Simulation summary

r2SCAN predicts that MgPtSi (space group Imm2) has a volume of 16.3 Å³ per atom.